{"formula": "MgIrP", "sg": "P2₁/c", "case": "(0 1 0) slab, film thickness 5.2 Å", "xc": "r2SCAN", "workfunction [eV]": 4.53}
{"formula": "MnNiSn", "sg": "P63/mmc", "case": "(11-20) surface, 8.6 Å film", "xc": "rMS-RPBEl", "workfunction [eV]": 4.39}
{"formula": "Co5NiGa6", "sg": "Cmmm", "case": "(010) surface, 6.0 Å film", "xc": "HSE06", "magnetization M [μB per atom]": 0.66}
{"formula": "K₂AuBi", "sg": "Cmcm", "case": "substitutional Si impurity at the Bi site, 1 of 8 replaced", "xc": "PBEsol", "substitution energy [eV]": 1.23}
{"formula": "Cd2SnGeAs4", "sg": "I-42m", "case": "(100) surface, 5.9 Å film", "xc": "r2SCAN", "theoretical lowest direct band-gap energy E_dir [eV]": 0.585}
{"formula": "indium vanadate-V", "case": "(0 0 1) slab, film thickness 9.8 Å", "xc": "r2SCAN", "surface energy σ [J/m^2]": 1.06}
{"formula": "WMo₂Se₆", "case": "neutral Se on the Mo site (site 1 of 2) in a sheet, 27-site supercell", "xc": "GFN1-xTB (tight binding)", "theoretical max. energy gap near EF [eV]": 0.508, "theoretical electronic gap between occupied and empty levels [eV]": 0.303}
{"formula": "W₃Ir", "sg": "Pm3̄n", "xc": "PBEsol", "incompressibility [GPa]": 339}